Calculated properties

orthorhombic ordered In0.5Al0.5As0.5P0.5 (Pmm2) by PBE+D3(BJ) => energy of formation -0.34 eV/atom
In2Te3, sheet by PET-OMAD-S (machine-learned potential) => energy of formation -0.22 eV/atom
YSc4AlN6 (P4mm) by DFT-PBEsol => energy of formation -1.81 eV/atom
rhombohedral KYF2I2 (R3m) by r2SCAN+rVV10+SOC (remark: doubtful: it includes the strain energy of another functional's geometry) => energy of formation -2.72 eV/atom
MnNiCr2O6 (R3) by PBE+U => energy of formation -1.97 eV/atom
orthorhombic Ni2PdIn3 (Cmmm) by DFT-r2SCAN => energy of formation -0.32 eV/atom
hexagonal GaBP2 (P-6m2) by PET-MAD-S 1.6 (machine-learned potential) (remark: doubtful: it includes the strain energy of another functional's geometry) => energy of formation 0.39 eV/atom
WHfTe4, two-dimensional crystal by DFT (LDA) (remark: doubtful: it includes the strain energy of another functional's geometry) => energy of formation -0.21 eV/atom
trigonal Li3Ag3SbAs (P3m1) by DFT-PBEsol => energy of formation -0.31 eV/atom
trigonal Hf2P2S (P-3m1) by PET-OMAD-S+D3(BJ) (machine-learned potential) (remark: doubtful: it relaxed to a cell whose proportions differ from the given one's by over 8%) => energy of formation -0.97 eV/atom
monoclinic ordered CdSe0.4Te0.6 (Cm) by PET-OMAD-S (machine-learned potential) => energy of formation -0.44 eV/atom
NaBiZr2O6 (Fm-3m) by MACE-MPA-0 (machine-learned potential) => energy of formation -2.50 eV/atom
orthorhombic IrNi3Si8 (Cmmm) by MACE-MPA-0 (machine-learned potential) => energy of formation -0.39 eV/atom
tetragonal PbBi2Te4 (I-4m2) by AM05 => energy of formation -0.15 eV/atom; vs observed: PbBi2Te4 (R-3m): formation enthalpy = -150 kJ/mol
cubic KCaSnNbO6 (F-43m) by DFT-PBEsol => energy of formation -2.39 eV/atom
FeNiC2O6 (R-3) by RPBE (remark: not the ground state; doubtful: it includes the strain energy of another functional's geometry) => energy of formation -1.12 eV/atom
monoclinic IrPdNi2Si4 (Pm) by DFT-PBE (remark: doubtful: it includes the strain energy of another functional's geometry) => energy of formation -0.54 eV/atom
SrSnZr2O6 (Pmm2) by PW91 (remark: doubtful: it includes the strain energy of another functional's geometry) => energy of formation -2.95 eV/atom
rhombohedral SmNi9Ga2 (R-3m) by DFT-PBE => energy of formation -0.21 eV/atom
orthorhombic ZrTaSi2 (Pmc2_1) by PET-OMat-S (machine-learned potential) => energy of formation -0.68 eV/atom
tetragonal In2GaP2Sb (I4mm) by r2SCAN+SOC (remark: doubtful: it includes the strain energy of another functional's geometry) => energy of formation 0.07 eV/atom
orthorhombic ordered Ba0.5Sr0.5Fe2Se3 (Amm2), FM spin arrangement by DFT-r2SCAN (remark: doubtful: it includes the strain energy of another functional's geometry) => energy of formation -0.98 eV/atom
orthorhombic ZrWMo2S8 (Pmm2) by DFT-PBEsol (remark: doubtful: it includes the strain energy of another functional's geometry) => energy of formation -1.00 eV/atom
LaYTi2O6 (P-3m1) by MACE-MPA-0 (machine-learned potential) => energy of formation -3.28 eV/atom